With hybrid DFT (HSE06), we obtain for SrSi6N8 (Imm2, no. 44) (temperature: 300) a mean lattice thermal conductivity with one isotope of each element at 300 K by the Boltzmann equation in HSE06 of 13.24 W/(m K), a share of the heat-carrying phonons' scattering that is by four-phonon collisions at 300 K by the Boltzmann equation in HSE06 of 12.3 % and a free path beyond which half of the heat is carried at 300 K by the Boltzmann equation in HSE06 of 19.6 nm.

With HSE06+D3, we obtain for InGeSe (R-3m, no. 166) a mean lattice thermal conductivity with one isotope of each element at 300 K by the Boltzmann equation in HSE06 of 12.61 W/(m K).